DFT results

GGA-PBE gives a 2D slab of Bi3P4 (same cell size and shape as Bi3Se4) a near-Fermi-level density of states (DOS, window half-width ≈ 0.2 eV) of 0.786 states/eV per atom.
GGA-PBE gives Li2AgSn in F-43m, No. 216 a near-Fermi-level density of states (DOS, window half-width ≈ 0.2 eV) of 0.271 states/eV per atom, an average vF of 9.965 10⁵ m/s, a Drude ħω_p (rms average over x, y and z) of 6.419 eV and a mean ρ0 × λ over crystal directions of 12.29 10⁻¹⁶ Ω m².